Calculated properties

When the La–Si complex (La_Zr–Si_Hf) in HZO (HfZrO4) in No. 7 (polar orthorhombic phase, Hf and Zr in alternate (001) planes, charge 0, spin 1/2, about C1 symmetry, nucleus: O with 2 Hf at 2.09 to 2.22 Å, 1 O at 2.19 Å and 1 Zr at 2.20 Å, 2.19 Å from the atom with the most spin) is calculated with HSE06 (remark: a lower, rearranged state exists), the a_iso(¹⁷O) is -66.9 MHz, the ¹⁷O dipolar hyperfine coupling T (A∥ = a_iso + 2T) is -59.0 MHz, the quadrupolar coupling constant χ of oxygen-17 is -4.41 MHz, the EFG asymmetry parameter η is 0.11, the spin density integrated over the atom's Voronoi cell is 0.357 electrons and the PAW-sphere s spin population of the atom is 0.011 electrons.
We ran r2SCAN on HSE06 geometries on Os on Al's site in α-Al2O3 in R-3c (charge +1, spin 1, about C1 symmetry, nucleus: O with 3 Al at 1.87 to 2.04 Å and 1 Os at 1.94 Å, 1.94 Å from the atom with the most spin) (remark: not fully relaxed; in a test radical the isotropic part was over 25% off the all-electron value) and found that its a_iso(¹⁷O) is -9.53 MHz and its ¹⁷O dipolar hyperfine coupling T (A∥ = a_iso + 2T) is 5.42 MHz.
When S on O's site in α-quartz GeO2 in P3121 (charge +1, spin 1/2, about C1 symmetry, nucleus: O with 2 Ge at 1.73 to 1.75 Å, 3.02 Å from the atom with the most spin) is calculated with HSE06 (remark: a lower, rearranged state exists), the a_iso(¹⁷O) is -4.82 MHz, the ¹⁷O dipolar hyperfine coupling T (A∥ = a_iso + 2T) is -5.34 MHz, the quadrupolar coupling constant χ of oxygen-17 is -7.32 MHz, the EFG asymmetry parameter η is 0.53, the spin density integrated over the atom's Voronoi cell is 0.029 electrons and the PAW-sphere s spin population of the atom is 0.001 electrons.
We ran r2SCAN on HSE06 geometries on Ba on Hf's site next to interstitial Li in monoclinic HfO2 in P21/c (charge 0, spin 1/2, about C1 symmetry, nucleus: O with 1 O at 2.06 Å and 3 Hf at 2.13 to 2.30 Å, with the most spin) (remark: this charge is never the stable one; in a test radical the isotropic part was over 25% off the all-electron value) and found that its a_iso(¹⁷O) is -108 MHz and its ¹⁷O dipolar hyperfine coupling T (A∥ = a_iso + 2T) is -94.5 MHz.
When substitutional In on the Zr site in m-zirconia (charge 0, spin 1/2, about C1 symmetry, nucleus: O with 2 Zr at 2.04 to 2.11 Å and 1 In at 2.10 Å, 2.72 Å from the atom with the most spin) is calculated with PBEsol on HSE06 geometries (remark: a lower, rearranged state exists), the a_iso(¹⁷O) is -4.51 MHz, the ¹⁷O dipolar hyperfine coupling T (A∥ = a_iso + 2T) is -5.69 MHz, the quadrupolar coupling constant χ of oxygen-17 is -2.37 MHz and the spin density integrated over the atom's Voronoi cell is 0.035 electrons.